Computed values

Calculations on Fe2Co5Al (I4/mmm) with r²SCAN yield a volume of 11.4 Å³/atom.

With r²SCAN, we obtain for Ag$_5$Zn$_2$Fe$_3$O$_{10}$ (silver zinc iron oxide) (C2/m) a mass density of 6.78 g/cm^3 and a cohesive energy per atom of 4.01 eV/atom.

With HSE06, we obtain for PtO$_2$H (Pmn2$_1$) a computed E$_g$^dir of 1.98 eV, a mass density of 9.88 g/cm^3 and an energy relative to the most stable decomposition products of 185 meV atom⁻¹.

Calculations on NaCdF$_3$ (sodium cadmium fluoride) (Pnma) with r²SCAN yield a mass density of 4.60 g/cm^3, an energy relative to the most stable decomposition products of 29 meV atom⁻¹ and a cohesive energy per atom of 3.61 eV/atom.

Calculations on Hg$_2$S (mercury sulfide) (Cmcm) with r2SCAN+rVV10 yield a total magnetic moment per atom of 0.00 μB/atom.

Calculations on RaSrLaI7 (C2/m) with r2SCAN+rVV10 yield a ΔE$_f$ of -1.82 eV/atom.

With r²SCAN, we obtain for O3-type CrKO$_2$ a largest site-resolved magnetic moment of 2.44 μB, a μ_0M_s of 0.00 T and a ferromagnetic stabilization energy relative to the lowest competing magnetic order of -11 meV per magnetic atom.

Calculations on Co$_2$AsO$_6$ (C2/m) (metal: Li, role: cathode) with r²SCAN yield a V$_{avg}$ (vs. Li, lower cutoff 1.5 V) of 2.08 V, a lithium storage capacity with a lower cutoff voltage of 1.5 V of 1114 mAh/g and a relative volume change upon reaction with lithium down to 1.5 V of 91 %.

With r²SCAN, we obtain for K2V2As2O (I4/mmm) a volume of 20.4 Å³/atom.

With G0W0 with the Bethe-Salpeter equation (from r2SCAN), we obtain for CsLi2BS3 (Pnma) (remark: estimated for the indirect exciton, with the direct one at 3.97 eV) a computed optical bandgap at the G0W0/BSE level of 3.88 eV.

With r²SCAN, we obtain for Ir$_2$Al$_2$Si (iridium aluminum silicide) (P-3m1) a volume of 15.0 Å³/atom.

With HSE06, we obtain for PbHf$_2$O$_6$ (lead hafnium oxide) (P4$_2$/mnm) a computed E$_g$^dir of 3.23 eV.